Simulation summary

According to DFT (PBE), zinc-blende BeSe in F-43m (+3% shear strain between [110] and [001]) has a calculated energy band gap of 2.54 eV. In experiments on unstrained BeSe (F-43m), the band gap is 4.0 eV.
According to PBE+U, Fe2Te3O8 in C2/c has a heat of formation of -1.57 eV atom⁻¹.
At the GFN1-xTB (tight binding) level, Ge3C in R3m shows a lowest q = 0 optical phonon frequency ν_opt (minus sign if imaginary) of 62.95 cm^-1.
According to r2SCAN0, rutile titanium dioxide ((100)-plane biaxial strain: -2.4%) has a calculated energy band gap of 4.53 eV. When unstrained TiO2 (rutile, P42/mnm) is measured, the band gap is 3.0 eV.
At the DFT (PBEsol) level, Sn3Si5 in Cmm2 shows an elastic-constant Debye temperature T_D of 348.2 K.
According to DFT (PBEsol), CoCu3In4 in P3m1 has a heat of formation of 0.30 eV atom⁻¹.
At the r2SCAN meta-GGA level, HfZr2TiO8 in C222 (uniaxially strained by -3% along [100]) (remark: doubtful) shows a directionally averaged hole effective mass (harmonic mean) of 3.257 m0.
According to MACE-MPA-0 (machine-learned potential), HfNbGe2O8 in I-4m2 has a Hill-averaged shear modulus G_H of 78.58 GPa, a Young's modulus E in the Hill approximation of 208.3 GPa, an elastic stiffness constant C11 of 347.3 GPa, an elastic stiffness constant C12 of 76.04 GPa, an elastic stiffness constant C13 of 138.8 GPa and an elastic stiffness constant C33 of 414.1 GPa.